Within DFT-PBEsol, orthorhombic KO2Cl (space group Cmcm, #63) is found to have a computed band gap of 2.12 eV.
Within DFT-r2SCAN, trigonal Mg5ZnS2Te4 (space group P3m1, #156) ((0001)-plane biaxial strain: -1.2%) is found to have a computed band gap of 2.18 eV.
rhombohedral CsLaS2 (space group R3m, #160) was studied in r2SCANh, where its computed band gap equals 3.59 eV.
Within DFT-r2SCAN, cubic Pd2InGa (space group Fm-3m, #225) is found to have a computed band gap of 0.00 eV.